First-principles data

post-reaction complex of the ligand exchange HfI4 + Al(C2H5)3 → Hf(C2H5)I3 + Al(C2H5)2I in the gas phase, singlet by ωB97X-D3(BJ) -> S − ΣS(free reactants) at 298 K, 1 bar -184.9 J/(mol K), d(Hf–C) of the additional bond between the reactants 2.65 Å, Mayer bond order (MBO) of the additional Hf–C bond linking the reactants 0.21, d(Hf–H) of the additional bond between the reactants 2.29 Å, Mayer bond order (MBO) of the additional Hf–H bond linking the reactants 0.16, d(I–Al) of the additional bond between the reactants 2.64 Å
tantalum nitride (Ta4N5) [No. 87], Pt_{N}, the lowest of the inequivalent sites by RPBE on r2SCAN geometries (remark: not checked against measurements) -> defect formation energy of dissolved Pt, chemical potentials set by bulk Pt and N2 3.30 eV
beta-Ga2O3 [No. 12], Ti_{Ga}–O_{i}, charge +1, on the Ga site with 6 O at 1.94 to 2.07 Å and the O site with 3 Ga at 1.84 to 1.94 Å, atom: Ti with 7 O at 1.90 to 2.14 Å, part of the defect by DFT-r2SCAN -> ground-state partial charge on titanium from Bader analysis 2.32 e
α-cristobalite SiO2(101) with 4.9 single silanols per nm², reaction O-SiHCl2* + OH → O-SiHCl(OH)* + Cl (ligand's substitution by a radical; following O-H* + SiHCl3 → O-SiHCl2* + HCl; the grafted Si is bonded to one O of the surface), 1.63 nm² cell by ωB97M-V//r2SCAN+rVV10 (remark: not checked against measurements; an electron probably moves on adsorption; the surface has already gained unpaired spins) -> binding energy before reaction (negative if bound) -0.95 eV
amorphous In-Ga-Zn oxide (In:Ga:Zn = 4:1:1), O atom (bonded to 4 In at 2.15 to 2.47 Å), defect-free, quenched sample 6 by LAK on r2SCAN geometries (remark: such values missed their lab check; a learned potential made the glass) -> ¹⁷O quadrupole coupling constant (C_Q) -1.93 MHz
S-substituted BP (F-43m, P-site dopant fraction 6.25%, dopant concentration 2.7×10²¹ cm⁻³), periodic array of neutral dopants, at the undoped r2SCAN lattice, no spin-orbit coupling by TASK on r2SCAN geometries (remark: not checked against measurements) -> electron Fermi energy referenced to the conduction band edge 0.475 eV
amorphous Si3N4 functionalized with NH2 (4.3/nm²) and NH (4.3/nm²), etch step (*N)2(*NH)SiF + HF(g) → (*N)(*NH)SiF2 + *NH (HF breaking the Si-N back bond (to *N)), at the Si that starts bonded to F at 1.61, N at 1.70, N at 1.78 and N at 1.82 Å, whose 1.78 Å bond breaks, 1.16 nm² cell by r2SCAN+rVV10 (remark: not checked against measurements; a proton is already shared or passed in the adsorbed state; one patch of a glass that a learned potential made; one site of one small amorphous model; the surface is metastable, as it has a lower form) -> binding energy of the reactant to the surface (negative if bound) -0.78 eV
gaseous Ge(dmamp), name: (1-dimethylamino-2-methyl-2-propoxo)germanium by binary-encounter-Bethe (BEB) theory on Hartree-Fock orbitals with an ωB97M-V threshold (remark: this method missed its lab check) -> peak value of the total electron ionisation cross-section Q_ion 22.7 Å²
O vacancy in the interfacial region between Al2O3 and the Ga-terminated GaAs(001) substrate, 4.7 Å into the amorphous Al2O3 from interface 2, the lower cation-terminated (001) face of GaAs against Al2O3, at a site bonded to 4 Al by DFT-HSE06 (remark: one site in one model; includes a wider rearrangement of the stack; not converged with the cell's size; a lower structure may be missing; this method missed its lab check; includes rebonding) -> mass-weighted structural difference between the equilibrium geometries in charge states +2 and 0 19.0 amu^½ Å
adsorbate-free Cu (100) facet, O atom (bonded to 4 Cu of the surface) of reacted N2O (split into N2 (on Cu) and O (on Cu)), coverage 0.99 per nm² by r2SCAN+rVV10 (remark: other products may be lower) -> minimum O–Cu bond distance to the substrate 1.96 Å, d_max(O–Cu_surf) 1.97 Å, z − z(top heavy atom of the adsorbate-free surface) 0.8 Å
amorphous In-Zn oxide (In:Zn = 2:1), In atom (neighbours O at 2.08, 2.14, 2.14, 2.19, 2.26 and 2.33 Å; nearest metal Zn at 3.04 Å; 3.87 Å from the defect) at an O vacancy with one H 3.1 Å away (charge 0; as H on metal; the missing O was bonded to 3 In and 1 Zn; the metals nearest to the vacant site are In at 1.8 Å, In at 2.2 Å, In at 2.2 Å, In at 3.4 Å and In at 3.5 Å) by DFT-r2SCAN (remark: a learned potential made the glass; the structure isn't a minimum in HSE06; this form is never the stable one in HSE06) -> Ns↑ − Ns↓ in the atom's PAW sphere -0.001 electrons, spin-up minus spin-down p occupancy of the atom's PAW sphere -0.001 electrons, spin-up minus spin-down d occupation in the atom's PAW sphere 0.000 electrons
O2 on the fluorinated (111) surface of bixbyite Y2O3 carrying 9.3 F atoms per nm², coverage 0.52 per nm², intact by HSE06-D3//r2SCAN+rVV10 (remark: not checked against measurements; one of several forms of this termination) -> adsorption energy (negative if bound) -0.13 eV
interstitial O in amorphous Ga-Zn oxide (Ga:Zn = 1:2), at a site where it rests at charge 0 as a peroxide ion, with O bonded to Ga at 1.86 Å, Zn at 2.09 Å, and O bonded to Zn at 1.91 Å, Zn at 2.12 Å by DFT-r2SCAN (remark: a learned potential made the glass; not checked against measurements, and a related check on crystals missed; a single hole may be bound too weakly; one site in one model; includes a lasting rearrangement of the glass; a lower form of another sort isn't counted) -> E_CBM - E(1-/0) 1.00 eV, E_CBM - E(2-/1-) 1.35 eV, E(1-/0) - E_VBM 0.56 eV, E(2-/1-) - E_VBM 0.20 eV
amorphous mixed oxide of indium, gallium and zinc in the atomic proportions 2:3:1, O atom (neighbours Ga at 1.87 Å (which has 4 O), Ga at 1.93 Å (4 O), Ga at 1.94 Å (5 O); 2.69 Å from the defect) at an O vacancy (charge +2; the missing O was bonded to 1 In, 2 Ga and 1 Zn; nearest metals Zn at 2.2 Å, Ga at 2.3 Å, Ga at 2.3 Å, In at 2.5 Å and Ga at 3.3 Å) by DFT-r2SCAN (remark: not checked against measurements; a learned potential made the glass; includes a lasting rearrangement of the glass; without the cell's charged background, about 0.2 eV higher per unit of positive charge; with the core hole its sign may differ) -> initial-state contribution to the O 1s binding energy shift from the average over O atoms in the defect-free film 0.76 eV, initial-state O 1s core-level binding energy shift relative to the same atom in the defect-free structure 0.60 eV
MeCp-precovered Ru(0001) (1.9 ligands/nm²) with adsorbed CH2CH2OH, 1.59 nm² cell by rev-vdW-DF2 -> shortest C–Ru bond length between adsorbate and surface 2.16 Å, shortest O–Ru bond length between adsorbate and surface 2.25 Å, maximum C–H bond distance in the adsorbate 1.11 Å, C–C bond length in the adsorbate 1.51 Å, d_C–O of the adsorbed species 1.47 Å, d_O–H of the adsorbed species 0.99 Å
a single Ni adatom on Mo(100) by r2SCAN+rVV10 (remark: this method missed its lab check on barriers; the slab's magnetism may be an artefact) -> surface migration energy by the hopping mechanism, easiest direction 1.137 eV